HSE06 hybrid DFT predicts that SrAlInGe2O8 (space group P3) (remark: doubtful: it includes the strain energy of another functional's geometry) has an enthalpy of mixing ΔH_mix from the P-3 end members SrAl2Ge2O8 and SrIn2Ge2O8 of 28.22 meV per atom.